PbZrF6 (space group Fm-3m) by r2SCAN meta-GGA -> nearest neighbours (Zr–F) 2.02 Å, nearest neighbours (Pb–F) 2.46 Å